Calculations on CaGeN [No. 129] with DFT-r2SCAN yield a volume of 16 Å³ per atom.